amorphous InGaZnO_x (In/Ga/Zn molar ratio 5/1/6), O atom (bonded to 4 Zn; 3.46 Å from the defect) at an O vacancy (charge +2; the missing O was bonded to 2 In and 1 Zn; nearest metals Zn at 2.1 Å, In at 2.4 Å, In at 2.4 Å, Zn at 3.0 Å and In at 3.3 Å) by DFT (r2SCAN) (remark: such values missed their lab check; a learned potential made the glass; includes a lasting rearrangement of the glass) => ¹⁷O C_Q 1.41 MHz, quadrupolar asymmetry 0.73
amorphous InGaZnO4, O atom (bonded to 1 In and 2 Ga at 1.86 to 2.21 Å), defect-free, quenched sample 1 by DFT (r2SCAN) (remark: such values missed their lab check; a learned potential made the glass) => ¹⁷O C_Q 4.86 MHz, quadrupolar asymmetry 0.36
amorphous In-Ga-Zn oxide (In:Ga:Zn = 3:1:1), O atom (bonded to 3 In and 1 Ga; 3.68 Å from the defect) at an O vacancy (charge +2; the missing O was bonded to 3 In; nearest metals In at 2.6 Å, In at 2.6 Å, In at 2.7 Å, In at 3.1 Å and In at 3.5 Å) by HSE06 on r2SCAN geometries (remark: such values missed their lab check; a learned potential made the glass; the sign means little, as η is near 1) => ¹⁷O C_Q 1.62 MHz
amorphous In-Zn-O with In:Zn = 5:1, O atom (bonded to 4 In at 2.13 to 2.33 Å), sample 1, generated by quenching, no defect introduced by r2SCAN with semicore states (remark: such values missed their lab check; a learned potential made the glass) => ¹⁷O C_Q 2.94 MHz
amorphous InGaZnO_x (In/Ga/Zn molar ratio 2/3/1), O atom (bonded to 2 Ga and 1 Zn; 2.38 Å from the defect) at an O vacancy holding two H (charge +2; as one H on metal and a hydroxyl; the missing O was bonded to 1 In and 2 Ga; nearest metals Ga at 2.0 Å, In at 2.0 Å, Ga at 2.5 Å, Zn at 3.5 Å and Ga at 3.5 Å) by DFT (r2SCAN) (remark: such values missed their lab check; a learned potential made the glass) => ¹⁷O C_Q 5.37 MHz, quadrupolar asymmetry 0.55
amorphous In-Zn oxide (In:Zn = 1:3), O atom (bonded to 2 In and 2 Zn at 2.08 to 2.12 Å), defect-free, quenched sample 2 by HSE06 on r2SCAN geometries (remark: such values missed their lab check; a learned potential made the glass) => ¹⁷O C_Q 3.58 MHz
amorphous In-Ga-Zn oxide (In:Ga:Zn = 4:1:1), O atom (of a hydroxyl; neighbours In at 2.12 Å (which has 6 O), Zn at 2.13 Å (5 O), In at 2.31 Å (6 O); H at 0.973 Å; 0.97 Å from the defect) at interstitial H (charge -1; as a hydroxyl; nearest metals In at 2.5 Å, Zn at 2.6 Å, In at 2.7 Å, In at 2.7 Å and In at 3.0 Å) by HSE06 on r2SCAN geometries (remark: such values missed their lab check; a learned potential made the glass; it may ionize in a larger cell; metals trap two of the electrons, and in HSE06 such forms are almost never as stable as charge +1) => ¹⁷O C_Q -5.79 MHz, quadrupolar asymmetry 0.34
amorphous InGaZnO_x (In/Ga/Zn molar ratio 2/1/2), O atom (of a hydroxyl; neighbours Zn at 1.94 Å (which has 4 O), In at 2.06 Å (5 O); H at 0.979 Å; 0.98 Å from the defect) at interstitial H (charge +1; as a hydroxyl; nearest metals Zn at 2.5 Å, Zn at 2.5 Å, Zn at 2.5 Å, In at 2.6 Å and In at 2.7 Å) by LAK on r2SCAN geometries (remark: such values missed their lab check; a learned potential made the glass; the structure isn't a minimum in HSE06; the sign means little, as η is near 1) => ¹⁷O C_Q -5.55 MHz, quadrupolar asymmetry 0.94
amorphous In-Zn-O with In:Zn = 1:1, O atom (bonded to 1 In and 3 Zn at 1.97 to 2.21 Å), sample 3, generated by quenching, no defect introduced by DFT (r2SCAN) (remark: such values missed their lab check; a learned potential made the glass) => ¹⁷O C_Q -1.70 MHz, quadrupolar asymmetry 0.78
amorphous InGaZnO_x (In/Ga/Zn molar ratio 3/2/1), O atom (bonded to 3 In at 2.02 to 2.26 Å), sample 2, generated by quenching, no defect introduced by DFT (r2SCAN) (remark: such values missed their lab check; a learned potential made the glass) => ¹⁷O C_Q 4.23 MHz, quadrupolar asymmetry 0.85
amorphous In-Ga-O with In:Ga = 1:1, O atom (bonded to 2 In and 1 Ga; to 3 In and 1 Ga without the defect; 1.61 Å from the defect) at interstitial H (charge -1; as a hydroxyl; nearest metals Ga at 2.6 Å, In at 2.6 Å, In at 2.6 Å, In at 2.7 Å and In at 3.2 Å) by HSE06 on r2SCAN geometries (remark: such values missed their lab check; a learned potential made the glass; it may ionize in a larger cell; metals trap two of the electrons, and in HSE06 such forms are almost never as stable as charge +1) => ¹⁷O C_Q 3.72 MHz
amorphous In-Ga-O with In:Ga = 3:1, O atom (bonded to 4 In; 2.88 Å from the defect) at an O vacancy (charge 0; the missing O was bonded to 3 In; nearest metals In at 1.8 Å, In at 2.2 Å, In at 2.3 Å, In at 2.8 Å and Ga at 3.8 Å) by DFT (r2SCAN) (remark: such values missed their lab check; a learned potential made the glass) => ¹⁷O C_Q 3.66 MHz, quadrupolar asymmetry 0.59
amorphous In-Zn-O with In:Zn = 1:5, O atom (bonded to 4 Zn; 3.07 Å from the defect) at an O vacancy holding two H (charge 0; as two H on metals; the missing O was bonded to 1 In and 3 Zn; nearest metals Zn at 2.0 Å, Zn at 2.1 Å, In at 2.4 Å, Zn at 2.6 Å and Zn at 2.6 Å) by HSE06 on r2SCAN geometries (remark: such values missed their lab check; a learned potential made the glass) => ¹⁷O C_Q 3.59 MHz
amorphous InGaZnO_x (In/Ga/Zn molar ratio 5/1/3), O atom (bonded to 2 In and 2 Zn; 3.35 Å from the defect) at an O vacancy holding one H (charge +1; as H on metal; the missing O was bonded to 2 In and 1 Zn; nearest metals In at 2.1 Å, In at 2.1 Å, Zn at 2.2 Å, In at 3.2 Å and Zn at 3.2 Å) by HSE06 on r2SCAN geometries (remark: such values missed their lab check; a learned potential made the glass) => ¹⁷O C_Q 2.40 MHz
amorphous InGaZnO_x (In/Ga/Zn molar ratio 1/3/2), O atom (bonded to 1 In, 1 Ga and 1 Zn at 1.85 to 2.14 Å), sample 1, generated by quenching, no defect introduced by DFT (r2SCAN) (remark: such values missed their lab check; a learned potential made the glass) => ¹⁷O C_Q 4.74 MHz, quadrupolar asymmetry 0.77
amorphous In2O3, O atom (bonded to 4 In at 2.16 to 2.30 Å), sample 1, generated by quenching, no defect introduced by HSE06 on r2SCAN geometries (remark: such values missed their lab check; a learned potential made the glass; the sign means little, as η is near 1) => ¹⁷O C_Q 1.48 MHz
amorphous InGaZnO_x (In/Ga/Zn molar ratio 3/1/2), O atom (bonded to 1 In, 1 Ga and 1 Zn; 3.29 Å from the defect) at an O vacancy (charge 0; the missing O was bonded to 3 In; nearest metals In at 1.3 Å, In at 1.9 Å, In at 2.6 Å, In at 3.6 Å and Zn at 3.8 Å) by HSE06 on r2SCAN geometries (remark: such values missed their lab check; a learned potential made the glass; the sign means little, as η is near 1) => ¹⁷O C_Q -3.42 MHz
amorphous InGaZnO_x (In/Ga/Zn molar ratio 1/3/6), O atom (bonded to 1 In, 1 Ga and 2 Zn at 1.83 to 2.47 Å), sample 1, generated by quenching, no defect introduced by HSE06 on r2SCAN geometries (remark: such values missed their lab check; a learned potential made the glass) => ¹⁷O C_Q 3.11 MHz
amorphous InGaZnO_x (In/Ga/Zn molar ratio 1/1/4), O atom (bonded to 2 Ga and 1 Zn; 2.77 Å from the defect) at an O vacancy holding one H (charge -1; as H on metal; the missing O was bonded to 1 In, 1 Ga and 2 Zn; nearest metals Zn at 1.6 Å, In at 1.6 Å, Zn at 2.1 Å, Zn at 2.4 Å and Ga at 2.9 Å) by LAK on r2SCAN geometries (remark: such values missed their lab check; a learned potential made the glass; it may ionize in a larger cell; metals trap two of the electrons, and in HSE06 such forms are almost never as stable as charge +1) => ¹⁷O C_Q 4.68 MHz
amorphous In-Ga-Zn oxide (In:Ga:Zn = 4:2:3), O atom (bonded to 2 In and 1 Ga; 3.51 Å from the defect) at an O vacancy (charge 0; the missing O was bonded to 2 In and 1 Ga; nearest metals Ga at 1.6 Å, In at 1.8 Å, In at 1.9 Å, In at 3.1 Å and Ga at 3.3 Å) by LAK on r2SCAN geometries (remark: such values missed their lab check; a learned potential made the glass) => ¹⁷O C_Q 4.61 MHz
amorphous Ga-Zn-O with Ga:Zn = 2:1, O atom (bonded to 2 Ga and 1 Zn; to 1 Ga and 2 Zn without the defect; 2.75 Å from the defect) at interstitial H (charge -1; as H on metal; nearest metals Zn at 1.6 Å, Zn at 1.7 Å, Zn at 2.4 Å, Zn at 2.8 Å and Ga at 3.5 Å) by LAK on r2SCAN geometries (remark: such values missed their lab check; a learned potential made the glass; usually not the lowest form at this charge; includes a lasting rearrangement of the glass) => ¹⁷O C_Q 4.49 MHz
amorphous Ga2O3, O atom (bonded to 3 Ga at 1.85 to 1.89 Å), sample 2, generated by quenching, no defect introduced by DFT (r2SCAN) (remark: such values missed their lab check; a learned potential made the glass) => ¹⁷O C_Q 5.35 MHz, quadrupolar asymmetry 0.34
amorphous In-Ga-O with In:Ga = 1:2, O atom (bonded to 1 In and 2 Ga; 3.78 Å from the defect) at interstitial H (charge -1; as a hydroxyl; nearest metals In at 2.6 Å, In at 2.8 Å, Ga at 2.9 Å, Ga at 3.0 Å and Ga at 3.4 Å) by HSE06 on r2SCAN geometries (remark: such values missed their lab check; a learned potential made the glass; metals trap two of the electrons, and in HSE06 such forms are almost never as stable as charge +1) => ¹⁷O C_Q 3.28 MHz
amorphous In-Ga-Zn oxide (In:Ga:Zn = 2:2:1), O atom (bonded to 2 In and 1 Ga; 3.05 Å from the defect) at interstitial H (charge -1; as H on metal; nearest metals In at 1.9 Å, In at 2.0 Å, Ga at 2.6 Å, Ga at 3.1 Å and In at 3.1 Å) by HSE06 on r2SCAN geometries (remark: such values missed their lab check; a learned potential made the glass; usually not the lowest form at this charge) => ¹⁷O C_Q 5.77 MHz
amorphous InGaZnO_x (In/Ga/Zn molar ratio 2/1/1), O atom (bonded to 3 In and 1 Zn; 2.87 Å from the defect) at interstitial H (charge -1; as a hydroxyl; nearest metals In at 2.5 Å, Zn at 2.5 Å, In at 2.6 Å, In at 2.6 Å and Zn at 2.7 Å) by DFT (r2SCAN) (remark: such values missed their lab check; a learned potential made the glass; metals trap two of the electrons, and in HSE06 such forms are almost never as stable as charge +1) => ¹⁷O C_Q 2.92 MHz, quadrupolar asymmetry 0.75
amorphous InGaZnO_x (In/Ga/Zn molar ratio 2/1/3), O atom (bonded to 1 In, 1 Ga and 1 Zn; 3.36 Å from the defect) at an O vacancy holding two H (charge +2; as one H on metal and a hydroxyl; the missing O was bonded to 1 In and 2 Zn; nearest metals Zn at 1.9 Å, In at 2.2 Å, Zn at 2.4 Å, In at 3.1 Å and Zn at 3.6 Å) by LAK on r2SCAN geometries (remark: such values missed their lab check; a learned potential made the glass) => ¹⁷O C_Q 4.21 MHz
amorphous In-Ga oxide (In:Ga = 2:1), O atom (bonded to 2 In and 1 Ga; 2.61 Å from the defect) at interstitial H (charge +1; as a hydroxyl; nearest metals Ga at 2.3 Å, Ga at 2.5 Å, In at 2.7 Å, In at 3.1 Å and In at 3.3 Å) by LAK on r2SCAN geometries (remark: such values missed their lab check; a learned potential made the glass; includes a lasting rearrangement of the glass) => ¹⁷O C_Q 3.49 MHz
amorphous In-Ga-O with In:Ga = 1:5, O atom (bonded to 3 Ga; 3.02 Å from the defect) at interstitial H (charge -1; as H on metal; nearest metals Ga at 1.7 Å, In at 2.0 Å, Ga at 3.1 Å, Ga at 3.2 Å and Ga at 3.2 Å) by LAK on r2SCAN geometries (remark: such values missed their lab check; a learned potential made the glass; usually not the lowest form at this charge; includes a lasting rearrangement of the glass) => ¹⁷O C_Q 4.75 MHz
amorphous InGaZnO_x (In/Ga/Zn molar ratio 10/1/1), O atom (bonded to 3 In and 1 Zn at 1.89 to 2.27 Å), sample 3, generated by quenching, no defect introduced by r2SCAN with semicore states (remark: such values missed their lab check; a learned potential made the glass) => ¹⁷O C_Q 1.15 MHz